Task: estimate the PET-OMAD-S (machine-learned potential) result for ZrAuSn (space group Pnma) (remark: without LO-TO splitting).
Answer: highest-frequency Γ mode without LO–TO splitting 210 1/cm

Task: estimate the DD-RSH-CAM result for C10H9N3 (space group P-1, no. 2) (at 0.5 GPa).
Answer: calculated bandgap energy 5.09 eV

Q: What does PBEsol give for HgSnAs (space group C2)?
A: The calculated bandgap energy is 0.00 eV.

Q: What does PBEsol give for ordered Sc0.25In0.25Al0.5N (space group P3m1, no. 156) (under uniaxial strain of -2% in the [0001] direction) (remark: without LO-TO splitting)?
A: The highest-frequency Γ mode without LO–TO splitting is 789 1/cm.

Task: estimate the HISS result for Mo2TaB2 (space group P4/mbm, no. 127) (biaxially strained by +2.4% in the (001) plane, cell otherwise fixed).
Answer: density of electronic states g(E) within roughly 0.2 eV on either side of the Fermi level 0.387 states/eV per atom, energy difference ΔE with respect to the unstrained lattice 31.88 meV/atom and direction-averaged in-plane stress σip (positive for tension) 17.37 GPa

Task: estimate the MACE-MPA-0 (machine-learned potential) result for W2ZrTa3C3 (space group P3m1, no. 156) (remark: without LO-TO splitting).
Answer: highest-frequency Γ mode without LO–TO splitting 578 1/cm

Q: What does HSE06 give for Zn3PbSe3Te (space group Pmm2, no. 25)?
A: The V/N is 28.2 Å³/atom.

Task: estimate the PET-OMat-S (machine-learned potential) result for Ga4In3N3As4 (space group R3m, no. 160) (remark: without LO-TO splitting).
Answer: highest-frequency Γ mode without LO–TO splitting 576 1/cm

Q: What does GLLB-SC give for BaCu2S2 (space group I4/mmm) (+1.5% uniaxial strain along [110])?
A: The calculated bandgap energy is 2.03 eV.
Measurements on unstrained BaCu2S2 (α, Pnma) find a band gap of 2.3 eV.

Q: What does HSE06+D3 give for C3H5AuClN (space group P2_1/m, no. 11) (at 4 GPa)?
A: The calculated direct band gap is 4.338 eV and the harmonic mean of the directional hole effective masses is 2.031 m₀.

Q: What does HSE06 give for MoSnS2Se2 (space group Pm, no. 6) (at 2 GPa)?
A: The calculated bandgap energy is 0.00 eV.

Task: estimate the vdW-DF3-opt2 result for 1T-NbSe2 (space group P-3m1).
Answer: density of electronic states g(E) within roughly 0.2 eV on either side of the Fermi level 0.579 states/eV per atom, mean Fermi speed 4.822 10⁵ m/s, Voigt–Reuss–Hill shear modulus 31.95 GPa, Young's modulus E in the Hill approximation 77.54 GPa, C11 140.5 GPa and C12 28.18 GPa